Simulation summary

## hydrogen interstitial defect in amorphous In-Ga-Zn oxide of metal composition In:Ga:Zn = 1:1:2, 162-atom model no. 4
HISS results
remark: a learned potential made the glass; not checked against measurements
energy below the CB edge at which the formation energies of the most stable +1 site and the most stable -1 site cross (hydride only for charge -1): -0.54 eV
Ec − E(+1/-1), lowest-energy site for each charge state: -0.13 eV

## amorphous InGaZnO4 with 6.9 OH groups/nm², O atom (bonded to Mo; accepting an H bond from O) of intact adsorbed MoO2Cl2, coverage = 0.86/nm2
r2SCAN ΔSCF on r2SCAN+rVV10 geometries results
remark: not checked against measurements; one small patch, and a learned potential made the glass; the surface is metastable, as it has a lower form; partly dissociated, with a bond stretched by over 18%; at best metastable, as a reacted form is lower; a bond of the surface opens
O 1s binding energy shift relative to O bonded to Mo in gas-phase MoO2Cl2: -2.74 eV
ΔBE_initial(O 1s) vs. O bonded to Mo in MoO2Cl2(g): -1.23 eV
O 1s BE shift due to final-state effects, referenced to O bound to Mo in MoO2Cl2 vapor: -1.51 eV

## single W atom on freestanding 1T-HfS2 monolayer with one S vacancy in the top S layer
r2SCAN+rVV10 results
remark: this method missed its lab check
binding energy at the most stable site, relative to the free atom (positive = bound): 4.78 eV
transition-state energy for penetration relative to the free atom: -2.48 eV
energy change on moving one W atom from the bulk to its most stable site: 3.58 eV
energy of the penetration transition state referenced to bulk W: 5.87 eV
ΔE_min (ref. adatom on pristine sheet): -0.46 eV
energy at the through-sheet saddle point with respect to an adatom on the defect-free sheet: 1.84 eV

## gas-phase reaction AlMe2(NiPr2) → AlMe2(NHiPr) + propene
transition-state theory on PBE0-D3(BJ) results
remark: not checked against measurements
log10 k∞ (s⁻¹) at 200 °C: -16.6
log10 k∞ (s⁻¹) at 300 °C: -11.4
log10 k∞ (s⁻¹) at 400 °C: -7.7

## gaseous GeH3, name: germyl radical
binary-encounter-Bethe (BEB) theory on Hartree-Fock orbitals with an ωB97M-V threshold results
remark: not checked against measurements
total electron-impact ionization cross section Q_ion(10 eV): 0.213 Å²
total electron-impact ionization cross section Q_ion(12 eV): 0.517 Å²
total electron-impact ionization cross section Q_ion(15 eV): 1.31 Å²
total electron-impact ionization cross section Q_ion(20 eV): 2.61 Å²
total electron-impact ionization cross section Q_ion(30 eV): 4.21 Å²
total electron-impact ionization cross section Q_ion(50 eV): 5.05 Å²

## Ni(cyclo[C(CHCH3)CHCHCHCH])(EtCp) adsorbed on Al/Ni-terminated NiAl(110)
RPBE//rev-vdW-DF2 results
remark: the same calculation in rev-vdW-DF2 missed its lab check
E_form (ref. Ni(s), CH4(g), H2(g)): 18.39 eV

## amorphous In-Zn oxide (In:Zn = 1:5), In atom (with a share of the trapped electrons; neighbours O at 2.19, 2.20, 2.23 and 2.28 Å; nearest metal Zn at 2.91 Å; 1.93 Å from the defect) at an O vacancy (charge 0; the missing O was bonded to 3 In; nearest metals In at 1.8 Å, In at 1.9 Å, In at 2.3 Å, Zn at 3.1 Å and Zn at 3.2 Å)
LAK on r2SCAN geometries results
remark: such values missed their lab check, which had only other elements; a learned potential made the glass
¹¹⁵In nuclear quadrupole coupling constant (C_Q): 290 MHz
electric field gradient asymmetry parameter: 0.21

## one Ti atom on free-standing pristine monolayer 1H-WSe2, at 6% biaxial tension
HSE06+rVV10 on r2SCAN+rVV10 geometries results
remark: not checked against measurements; may not be converged; a trap on the path costs more to leave; the highest hop lies on one face, not in the crossing; assumes that the spin changes freely
permeation barrier across the sheet, referenced to the landing site: 0.59 eV

## alpha-quartz silicon(IV) oxide, N–N complex (N_{O}–N_{O}), charge +1, spin 1/2, about C1 symmetry, nucleus: N with 1 N at 1.38 Å and 2 Si at 1.81 to 1.87 Å, part of the defect and with the most spin
DD-PBE0 on HSE06 geometries results
¹⁴N isotropic hyperfine coupling constant: 28.1 MHz
dipolar hyperfine coupling T of ¹⁴N (A∥ = A_iso + 2T): 25.6 MHz
e²Qq/h (¹⁴N): 3.88 MHz
spin-up minus spin-down electron count in the atom's Voronoi cell: 0.469 electrons

## the gas-phase ion-pair formation e⁻ + Ru(dmae)2 → Ru(dmae)⁺ + dmae⁻ + e⁻, dmae: 2-dimethylaminoethoxo
ωB97M-V//ωB97X-D3(BJ) results
remark: not checked against measurements; a ground state's spin is unsure
thermochemical threshold at 0 K: 9.10 eV

## gaseous Ta(NEt2), name: (diethylamido)tantalum
PBE0-D3(BJ)//ωB97X-D3(BJ) results
remark: not checked against measurements; a ground state's spin is unsure
ionization energy (adiabatic, cation rearranged): 6.11 eV

## H-free amorphous silicon oxycarbide with 9 at.% C (Si42C10O64 model), one CO2 molecule
transition-state theory on rev-vdW-DF2 on r2SCAN+rVV10 geometries results
remark: not checked against measurements; the glass is a bond-switching model; for the intact gas, which may also react with the glass; uncertain by an order of magnitude or more; a real film may be far more permeable; in some cells one of the path's saddles is unconfirmed, so the barrier may be too low
lg P at 200 °C (permeability P in mol/(m·s·Pa), dilute permeant, median over 5 cells): -21.9
lg P at 400 °C (permeability P in mol/(m·s·Pa), dilute permeant, median over 5 cells): -19.9
lg P at 900 °C (permeability P in mol/(m·s·Pa), dilute permeant, median over 5 cells): -17.8

## amorphous multicomponent oxide with In, Ga and Zn cations in a mole ratio of 3:1:1, In atom (bonded to 6 O at 2.12 to 2.35 Å), pristine, quenched model 1
r²SCAN results
remark: such values missed their lab check, which had only other elements; a learned potential made the glass
¹¹⁵In nuclear quadrupole coupling constant (C_Q): -118 MHz
electric field gradient asymmetry parameter: 0.76

## neutral Ge atom interacting with a neutral Re atom in vacuum, lowest state identified, atoms colliding head-on, vs. initial relative kinetic energy
scalar-relativistic r2SCAN results
remark: not checked against measurements; lacks spin-orbit coupling, which matters here
minimum approach distance at an energy of 1 eV: 1.794 Å
minimum approach distance at an energy of 3 eV: 1.728 Å
minimum approach distance at an energy of 10 eV: 1.590 Å
minimum approach distance at an energy of 30 eV: 1.389 Å
minimum approach distance at an energy of 100 eV: 1.127 Å

## Si(111), with one H on each top Si atom, then modified (H replaced by F: 2.6 per nm²), recoil ejection of F from the surface, kick along the outward normal to the F atom, which has 1 F-Si bond to the surface and is outermost, 1.15 nm² cell at 0 K
r2SCAN molecular dynamics results
remark: this method missed its lab check on differences between elements' cohesive energies; from the kinematics of one elastic head-on hit from behind, so not a sputtering threshold
He ion energy required to give the threshold recoil in a head-on elastic collision: 11.4 eV
Ne ion energy required to give the threshold recoil in a head-on elastic collision: 6.53 eV
Ar ion energy required to give the threshold recoil in a head-on elastic collision: 7.47 eV
Kr ion energy required to give the threshold recoil in a head-on elastic collision: 10.8 eV
Xe ion energy required to give the threshold recoil in a head-on elastic collision: 14.8 eV
minimum incident electron energy to transfer the threshold recoil energy: 53.7 keV

## gas-phase reaction Hf(MeCp)2Me(OMe) → Hf(MeCp)Me(OMe) + MeCp
r2SCAN-D4//PBE0-D3(BJ) results
remark: not checked against measurements
bond dissociation enthalpy, ΔH_298: 366.8 kJ/mol